Computed values

Sn₃In [Fm3̄m] by DFT (r2SCAN) (remark: doubtful: the cell and its end members may not have kept one structure) → enthalpy of mixing ΔH_mix with respect to pure Im3̄m indium and Im3̄m tin 12.43 meV/atom